Calculated properties

Pnnm OsAs2(101) on P42/ncm AuI(001)
functional: r2SCAN+rVV10 with HSE06 band edges
valence band offset of the film with respect to the substrate: 0.43 eV
conduction band offset of the film with respect to the substrate: -0.42 eV

Fm-3m NaI(100) on P3121 GeO2(10-11)
functional: r2SCAN+rVV10 with HSE06 band edges
valence band offset of the film with respect to the substrate: 2.49 eV
conduction band offset of the film with respect to the substrate: 1.53 eV

tetragonal Sr4P2O(001)/monoclinic ScTaO4(11-1) heterojunction
functional: r2SCAN+rVV10 with HSE06 band edges
valence band offset of the film with respect to the substrate: 3.80 eV
conduction band offset of the film with respect to the substrate: -0.09 eV

hexagonal BN(0001)/hexagonal Al5C3N(0001) heterojunction
functional: r2SCAN+rVV10 with HSE06 band edges
valence band offset of the film with respect to the substrate: -2.15 eV
conduction band offset of the film with respect to the substrate: 1.07 eV

Pnma SrIn2O4(100) on P3121 BaZnO2(10-10)
functional: r2SCAN+rVV10 with HSE06 band edges
valence band offset of the film with respect to the substrate: -0.89 eV
conduction band offset of the film with respect to the substrate: -1.38 eV

tetragonal AlInP2(112) [zincblende (110)]/orthorhombic NiFe2O4(100) [spinel (110)] heterojunction
functional: r2SCAN+rVV10 with HSE06 band edges
valence band offset of the film with respect to the substrate: 0.45 eV
conduction band offset of the film with respect to the substrate: 0.12 eV

tetragonal XeF2(110)/rhombohedral GeSb2Te4(0001) heterojunction
functional: r2SCAN+rVV10 with HSE06 band edges
valence band offset of the film with respect to the substrate: -3.25 eV

trigonal GeO2(10-10)/orthorhombic MgB7(011) heterojunction
functional: r2SCAN+rVV10 with HSE06 band edges
valence band offset of the film with respect to the substrate: -3.50 eV
conduction band offset of the film with respect to the substrate: -0.22 eV

P21/c Sr2B2O5(101) on Cmc21 Y3GaO6(110)
functional: r2SCAN+rVV10 with HSE06 band edges
valence band offset of the film with respect to the substrate: 0.13 eV
conduction band offset of the film with respect to the substrate: 0.86 eV

tetragonal Li2CN2(101)/cubic GaAs(110) heterojunction
functional: r2SCAN+rVV10 with HSE06 band edges
valence band offset of the film with respect to the substrate: -1.18 eV
conduction band offset of the film with respect to the substrate: 2.44 eV

trigonal GeO2(10-10)/cubic Si(110) heterojunction
functional: r2SCAN+rVV10 with HSE06 band edges
valence band offset of the film with respect to the substrate: -3.70 eV
conduction band offset of the film with respect to the substrate: 0.62 eV

trigonal SrMg2Sb2(10-11)/hexagonal BeO(11-20) heterojunction
functional: r2SCAN+rVV10 with HSE06 band edges
valence band offset of the film with respect to the substrate: 5.22 eV
conduction band offset of the film with respect to the substrate: -3.08 eV

tetragonal LaCuOS(001)/cubic GaSb(100) heterojunction
functional: r2SCAN+rVV10 with HSE06 band edges
valence band offset of the film with respect to the substrate: -0.69 eV
conduction band offset of the film with respect to the substrate: 1.56 eV

orthorhombic AlInN2(010) [wurtzite (10-10)]/tetragonal SrMoO4(101) heterojunction
functional: r2SCAN+rVV10 with HSE06 band edges
valence band offset of the film with respect to the substrate: 1.98 eV
conduction band offset of the film with respect to the substrate: -0.68 eV

tetragonal CuGaTe2(110)/orthorhombic BaZnF4(010) heterojunction
functional: r2SCAN+rVV10 with HSE06 band edges
valence band offset of the film with respect to the substrate: 5.06 eV
conduction band offset of the film with respect to the substrate: -0.91 eV

Ia-3d Y3Al5O12(100) on R-3m KNdS2(10-14)
functional: r2SCAN+rVV10 with HSE06 band edges
remark: 4f levels left out
valence band offset of the film with respect to the substrate: -2.57 eV
conduction band offset of the film with respect to the substrate: 0.60 eV

cubic GaAs(110)/cubic Rb2SnCl6(110) heterojunction
functional: r2SCAN+rVV10 with HSE06 band edges
valence band offset of the film with respect to the substrate: 3.02 eV
conduction band offset of the film with respect to the substrate: 0.55 eV

orthorhombic InGaN2(010) [wurtzite (10-10)]/orthorhombic MgGeN2(010) heterojunction
functional: r2SCAN+rVV10 with HSE06 band edges
valence band offset of the film with respect to the substrate: 0.06 eV
conduction band offset of the film with respect to the substrate: -2.51 eV

P2/c InTaO4(110) on F-43m GaSb(110)
functional: r2SCAN+rVV10 with HSE06 band edges
valence band offset of the film with respect to the substrate: -3.42 eV
conduction band offset of the film with respect to the substrate: 1.32 eV

cubic SrTiO3(110)/cubic Ca3SnO(110) heterojunction
functional: r2SCAN+rVV10 with HSE06 band edges
valence band offset of the film with respect to the substrate: -3.75 eV
conduction band offset of the film with respect to the substrate: -0.65 eV

tetragonal AlInP2(100) [zincblende (110)]/tetragonal GeO2(110) heterojunction
functional: r2SCAN+rVV10 with HSE06 band edges
valence band offset of the film with respect to the substrate: 2.19 eV
conduction band offset of the film with respect to the substrate: 0.63 eV

trigonal MgO2H2(0001)/cuprite Cu2O(111) heterojunction
functional: r2SCAN+rVV10 with HSE06 band edges
valence band offset of the film with respect to the substrate: -2.91 eV
conduction band offset of the film with respect to the substrate: 1.68 eV

rhombohedral BiAlO3(11-20)/tetragonal Ga2AsP(112) [zincblende (110)] heterojunction
functional: r2SCAN+rVV10 with HSE06 band edges
valence band offset of the film with respect to the substrate: -2.36 eV

rhombohedral ZnPdF6(0001)/cubic Si(111) heterojunction
functional: r2SCAN+rVV10 with HSE06 band edges
valence band offset of the film with respect to the substrate: -2.59 eV
conduction band offset of the film with respect to the substrate: 0.20 eV

cubic CuI(100)/chalcopyrite MgGeAs2(001) heterojunction
functional: r2SCAN+rVV10 with dielectric-dependent hybrid r2SCAN band edges
remark: not checked against measurements
valence band offset of the film with respect to the substrate: 0.34 eV
conduction band offset of the film with respect to the substrate: 1.59 eV

cubic RbHgF3(110)/monoclinic SrNb2O6(010) heterojunction
functional: r2SCAN+rVV10 with HSE06 band edges
valence band offset of the film with respect to the substrate: 0.33 eV
conduction band offset of the film with respect to the substrate: -1.96 eV

I-42m Cu2ZnSiTe4(110) on R3m MoS2(0001)
functional: r2SCAN+rVV10 with HSE06 band edges
valence band offset of the film with respect to the substrate: 0.73 eV
conduction band offset of the film with respect to the substrate: 0.20 eV

cubic CdSe(110)/t-ZrO2(100) heterojunction
functional: r2SCAN+rVV10 with HSE06 band edges
valence band offset of the film with respect to the substrate: 2.49 eV
conduction band offset of the film with respect to the substrate: -1.81 eV

trigonal Pd3P2S8(0001)/cubic HgF2(111) heterojunction
functional: r2SCAN+rVV10 with HSE06 band edges
valence band offset of the film with respect to the substrate: 1.27 eV
conduction band offset of the film with respect to the substrate: 1.31 eV

orthorhombic perovskite BaTiO3(010)/cubic ZrO2(110) heterojunction
functional: r2SCAN+rVV10 with HSE06 band edges
valence band offset of the film with respect to the substrate: -0.30 eV
conduction band offset of the film with respect to the substrate: -1.78 eV

chalcopyrite MgGeP2(110)/tetragonal AgAlS2(110) heterojunction
functional: r2SCAN+rVV10 with dielectric-dependent hybrid r2SCAN band edges
remark: not checked against measurements
valence band offset of the film with respect to the substrate: 1.10 eV
conduction band offset of the film with respect to the substrate: -0.44 eV

F-43m CuBr(110) on F-43m ZnS(110)
functional: HSE06
remark: not checked against measurements
valence band offset of the film with respect to the substrate: 1.09 eV
conduction band offset of the film with respect to the substrate: -0.14 eV